Simulation summary

PtNi₃La₄ (Pmm2)
functional: r2SCAN
Wulff-shape surface energy Σγ_hkl A_hkl/ΣA_hkl: 0.85 J/m2
percentage area of the main crystallographic form in the equilibrium habit: 29 %
flatness of the equilibrium crystal habit: 1.17
elongation of the crystal's equilibrium form: 1.12
equilibrium crystal shape (ECS) sphericity Ψ: 0.92
ΔEf (5 nm particle): -0.347 eV atom⁻¹

ordered Zr₀.₅Ti₀.₅O₂ (P2/c)
functional: r2SCAN
Wulff-shape surface energy Σγ_hkl A_hkl/ΣA_hkl: 1.05 J/m2
percentage area of the main crystallographic form in the equilibrium habit: 38 %
flatness of the equilibrium crystal habit: 1.48
elongation of the crystal's equilibrium form: 1.34
equilibrium crystal shape (ECS) sphericity Ψ: 0.86
ΔEf (5 nm particle): -3.433 eV atom⁻¹